First-principles data

Formula	Symmetry	Method	Distance to the next valence band [eV]
Cs2LaInBr6	P21/c	r²SCAN+rVV10	0.00